{"compound": "monoclinic Ta2V2CN3", "space_group": "C2/m", "system": "on the lattice of Ta2Nb2CN3", "method": "PBEsol", "calculated band gap [eV]": 0.0}
{"compound": "K2TeO3", "space_group": "P-3", "system": "-4.5% biaxial strain in the (0001) plane", "method": "HSE06@PBE", "calculated band gap [eV]": 4.7}
{"compound": "orthorhombic Cd2SeSO8", "space_group": "Amm2", "system": "+0.8% biaxial strain in the (001) plane", "method": "PBE", "calculated band gap [eV]": 2.1}
{"compound": "hexagonal VSSe", "space_group": "P-6m2", "system": "on the lattice of MoSSe", "method": "PBE+D3(BJ)", "calculated band gap [eV]": 0.0}
{"compound": "cubic perovskite lead titanium oxide", "method": "revTPSS", "calculated band gap [eV]": 1.6}
{"compound": "orthorhombic NbMoN2", "space_group": "Pmm2", "system": "-3.6% biaxial strain in the (001) plane", "method": "LDA (VWN)+SOC", "calculated band gap [eV]": 0.0}
{"compound": "fluorite-type stannic oxide", "method": "LDA", "calculated band gap [eV]": 0.4, "experiment": "SnO2 (rutile, P42/mnm): band gap 3.5 eV"}
{"compound": "PdPtSe2S2", "system": "2D form, +2.25% uniaxial strain along a shortest lattice vector", "method": "optB88-vdW", "calculated band gap [eV]": 1.0}
{"compound": "hexagonal FeNbAs2Cl2", "space_group": "P-6m2", "system": "no spin", "method": "r2SCAN", "calculated band gap [eV]": 0.0}
{"compound": "Cd2SSe", "space_group": "P3m1", "method": "GW (G0W0 from PBE)", "calculated band gap [eV]": 1.4}
{"compound": "GeSi2N4", "space_group": "Pm", "system": "-0.5% biaxial strain in the (100) plane", "method": "GFN1-xTB (tight binding)", "calculated band gap [eV]": 4.0}
{"compound": "monoclinic In8Te2Se3S3", "space_group": "Pm", "system": "+1.5% biaxial strain in the (001) plane", "method": "PBE+D3(BJ)", "calculated band gap [eV]": 0.2}
{"compound": "antimony(III) sulfide", "system": "2D form", "method": "PBE", "calculated band gap [eV]": 1.4}
{"compound": "orthorhombic Na5LiS6", "space_group": "Amm2", "method": "HSE06@PBE", "calculated band gap [eV]": 1.8}
{"compound": "hexagonal-diamond Ge", "space_group": "P63/mmc", "system": "+1.2% biaxial strain in the (0001) plane", "method": "HSE06", "calculated band gap [eV]": 0.2}
{"compound": "tetragonal Mg2ZnO3", "space_group": "I4/mmm", "system": "-1.6% uniaxial strain along [100]", "method": "LDA (VWN)", "calculated band gap [eV]": 2.4}